First-principles data

An O atom (neighbours Ga at 1.85 Å (which has 4 O), Zn at 1.93 Å (4 O), In at 2.17 Å (6 O); 3.27 Å from the defect) at an O vacancy (charge 0; the missing O was bonded to 1 Ga and 2 Zn; nearest metals Ga at 1.6 Å, Zn at 1.7 Å, Zn at 2.1 Å, Zn at 2.9 Å and Ga at 3.0 Å) in low-density amorphous InGaZnO4 (5.24 g/cm³) was studied in r2SCAN with a full core hole (remark: such values missed their lab check; a learned potential made the glass; includes a lasting rearrangement of the glass), where its shift of the onset of the O K-edge absorption (relative to the same atom without the defect) equals 0.41 eV and its shift of the centroid of the O K-edge absorption (relative to the same atom without the defect) equals 0.13 eV.